1. β-SiC, K<sub>Si</sub> center: DFT (r2SCAN) (remark: this charge state isn't settled) distance from the K atom to its nearest neighbour, C (charge +1) 2.32 Å, displacement of the K atom from the lattice site (charge +1) 0.04 Å